| Crystal | Space group | Functional | Result |
|---|---|---|---|
| Na$_{8}$SiO$_{6}$ | P6$_{3}$cm | DFT-r2SCAN | incompressibility 54 GPa |
| AgB$_{3}$O$_{5}$ | P2$_{1}$2$_{1}$2$_{1}$ | DFT-HSE06 | calculated smallest direct gap 4.04 eV; calculated band gap including spin-orbit coupling 4.02 eV; crystal density 3.24 g/cm^3; energy relative to the most stable decomposition products 27 meV per atom |
| La2Si | I4/mcm | DFT-r2SCAN | incompressibility 47 GPa |
| rock-salt-derived Mg$_{2}$NbN$_{3}$ | C2/m | DFT-r2SCAN | volume per atom 10 Å³ per atom |